DFT results

NbTaCN [P3m1, no. 156], Se$_\text{C}$ center, substituted fraction x = 1/9 / SCAN (remark: doubtful: it includes the strain energy of another functional's geometry) / substitutional energy: 4.16 eV